## clean (110)-oriented InAs surface, neutral N atom on As's site, 1.57 nm² surface cell
HSE06-D3(BJ)//r²SCAN+rVV10 results
remark: r2SCAN+rVV10 missed its lab check
total-energy difference E_surface layer − E_6th layer: -0.05 eV
ΔE_seg from layer 6 to layer 2, negative when the atom prefers layer 2: -0.23 eV
E(layer 3) − E(layer 6): 0.10 eV
energy of the atom in the fourth layer relative to the sixth layer: -0.03 eV

## gaseous SnF2(NH2)2, name: diamidodifluorotin
binary-encounter-Bethe (BEB) theory on Hartree-Fock orbitals with an ωB97M-V threshold results
remark: this method missed its lab check
peak value of the total electron ionisation cross-section Q_ion: 9.41 Å²

## a-CaMgSi2O6, reaction Ca-O + NH3 → Ca-NH2 + H-O of one molecule with one Ca-O bond, one representative 2.44 Å Ca–O bond, attacked Ca bonded to 5 O, leaving O bonded to 1 Si, 1 Mg and 2 Ca at 90°, 95° and 123° to the bond
rev-vdW-DF2 on r²SCAN+rVV10 geometries results
remark: the same calculation in r2SCAN+rVV10 missed its lab check on reaction energies; a learned potential made the glass; other bonds change too; the search is unsure in glasses with a metal
overall reaction energy from the free gas molecule and guest-free glass to the product (negative if downhill): 1.66 eV

## reaction Sc(cyclo[CCHCHCHCH])(Me-amd)(Cp)* → Sc(Me-amd)(Cp)* + cyclo[CCHCHCHCH]* on Sc/Si-terminated ScSi(010) (axes c < a < b), Me-amd: N,N'-dimethylacetamidinate
harmonic transition-state theory on r²SCAN+rVV10//rev-vdW-DF2 results
remark: the same calculation in rev-vdW-DF2 missed its lab check on barriers; an adsorbate's ring lies on the surface, and has nearly left its metal; the saddle is mainly another motion than the bond's breaking
log10 k_fwd (s⁻¹) at 200 °C: 10.1
log10 k_fwd (s⁻¹) at 300 °C: 10.6
log10 k_fwd (s⁻¹) at 400 °C: 11.0

## gas-phase ligand-exchange reaction PtF6 + In(CH3)3 → Pt(CH3)F5 + In(CH3)2F
PW6B95-D3(BJ) on a saddle from the learned potential OrbMol-v2 results
remark: not checked against measurements; DFT didn't confirm this saddle; strong spin-orbit coupling is left out
relative electronic energy of the TS of elementary step 1 of 2, triplet path, referenced to infinitely separated reactants: -316.0 kJ/mol

## HfZrO4 (hafnium zirconate) (space group Pc), silver replacing hafnium (Ag_Hf), net magnetization 2 μB (q = +1), 1 μB (q = 0), metastable geometry for q = 0
HISS results
remark: the same atoms are lower as another defect; the host also self-traps holes; such barriers missed their lab check, and real ones can be far lower
classical barrier to hole trapping by the defect in charge state 0, from configuration-coordinate curves: 0.01 eV
Marcus barrier height for hole trapping at the defect with charge 0: 0.01 eV

## adsorbed SiF3I on Co/Si-terminated CoSi2(110)
detailed balance with unit sticking on optB88-vdW//rev-vdW-DF2 results
remark: the same calculation in rev-vdW-DF2 missed its lab check on binding energies
base-10 logarithm of the desorption rate constant in s⁻¹ at 200 °C: 10.6
base-10 logarithm of the desorption rate constant in s⁻¹ at 300 °C: 11.4
base-10 logarithm of the desorption rate constant in s⁻¹ at 400 °C: 12.0

## (101)-oriented alpha-cristobalite SiO2 with a silanol number of 4.9 OH/nm2 (all single silanols), reaction Zn-O-H* + SiH(NMe2)3 → Zn-O-SiH(NMe2)2* + HNMe2 (next cycle's ligand exchange; following O-H* + ZnMe2 → O-ZnMe* + CH4 and then O-ZnMe* + H2O → O-Zn(OH)* + CH4; the grafted Zn is bonded to one O and one OH of the surface), 1.63 nm² supercell
HSE06-D3(BJ)//r²SCAN+rVV10 results
remark: r2SCAN+rVV10 missed its lab check on barriers; a higher saddle may lie on the way; other bonds change too; the barrier may be largely the molecule's release from another site; the reference surface relaxed to a lower form
Ea (from the adsorbed state): 0.41 eV
overall energy barrier including desorption (largest rise from any state to a subsequent one): 0.41 eV